Computed values

LiAl(TeO₃)₂ (space group P2₁, no. 4) by r2SCAN -> net magnetic moment 0.00 μB/atom
intermetallic Hf₂Ta₅Ga (space group P4/mmm, no. 123) by r2SCAN -> net magnetic moment 0.00 μB/atom
RbGeH₃ (space group Cm, no. 8) by r²SCAN+rVV10 -> net magnetic moment 0.00 μB/atom
hafnium aluminum carbide HfAl₄C₄ (space group P-3m1, no. 164) by r2SCAN -> net magnetic moment 0.00 μB/atom